Simulation summary

| Compound | Space group | Theory | Cell volume per atom [A^3/atom] |
|---|---|---|---|
| CuAuGeSe3 | P-1 | r²SCAN+rVV10 | 23 |
| TiRu2O7 | P2_12_12 | r²SCAN+rVV10 | 10 |
| Cu3Ir4O12 | Im-3 | r²SCAN+U | 11 |
| AgCuInGaS4 | I-4 | r²SCAN | 21 |
| MnGeTeO6 | P312 | r²SCAN+U+rVV10 | 11 |
| Al2HfTe5 | Pnma | r²SCAN+rVV10 | 32 |
| CuNi4Se5 | Pmmn | r²SCAN+rVV10 | 17 |
| GdZn3O4 | P-3m1 | r²SCAN | 14 |
| La2V2Ge3 | Cmcm | r²SCAN | 22 |
| Mo2CrB2 | P4/mbm | r²SCAN | 11 |
| Nb4Fe7Si | P-3m1 | r²SCAN+rVV10 | 13 |
| BaZnO | Cmcm | r²SCAN | 21 |